Calculated properties

At the rev-vdW-DF2 level, ordered GeS0.375Se0.5Te0.125 (Pm, no. 6) shows a mean atomic volume of 23 Å3/atom. According to PET-OMat-S (machine-learned potential), YScTaNbO8 (P2, no. 3) (under uniaxial strain of -2.4% in the [001] direction) has an E(ε) − E(0) of 4.513 meV atom⁻¹ and a uniaxial tensile stress (negative in compression) of -4.727 GPa. At the SCAN level, AsNbO4 (Pnna, no. 52) (remark: doubtful: it includes the strain energy of another functional's geometry) shows an E_f of -2.2 eV atom⁻¹. At the GLLB-SC level, zinc-blende AlP (F-43m) shows a m_h* (harmonic average over directions) of 0.392 m0. According to DFT-LDA, RbGaH4 (I-4m2, no. 119) has a calculated smallest direct gap of 3.595 eV. According to PET-MAD-S 1.6+D3(BJ) (machine-learned potential), Sb2Se2Te (R3m, no. 160) has a lowest zone-center optical phonon frequency (negative if imaginary) of 47.77 cm-1. According to DFT (PBE), K2Zn3N2Te (P6/mmm) (at 1.5 GPa) has a calculated energy gap of 1.0 eV. At the DFT (PBEsol) level, TiSnS4 (Pc) (+2.4% biaxial strain in the (001) plane, other dimensions held) shows an E(ε) − E(0) of 7.259 meV atom⁻¹ and an average of the two in-plane principal stresses (tension taken as positive) of 2.526 GPa.